Calculated properties

## K2CdSiTe4 (space group #42), (010) biaxial strain, ε∥ = +2.25%, ε⊥ = 0
r²SCAN+rVV10 results
theoretical smallest direct gap: 1.050 eV

## FeN3O3Br (space group #186), external pressure of 3 GPa
DD-r²SCANH results
theoretical smallest direct gap: 3.467 eV